Task: estimate the PBEsol result for tetragonal CdMgTe2 (P4/mmm) (-1.5% uniaxial strain along [001], other dimensions held).
Answer: density of electronic states g(E) within roughly 0.2 eV on either side of the Fermi level 0.241 states/eV per atom, average vF 4.300 10⁵ m/s, energy relative to the unstrained structure 1.836 meV/atom and uniaxial tensile stress (negative in compression) -1.640 GPa